First-principles data

Q: What does B2GP-PLYP-D3(BJ)//ωB97X-D3(BJ) give for the removal of CO from gaseous RuF(CO)3 to leave RuF(CO)2 (remark: not checked against measurements)?
A: The bond dissociation energy at 0 K is 1.10 eV.

Task: estimate the B2GP-PLYP-D3(BJ)//ωB97X-D3(BJ) result for the gas-phase dissociation SnMeCl3 → SnMeCl2 + Cl (remark: not checked against measurements).
Answer: bond dissociation energy at 0 K 3.73 eV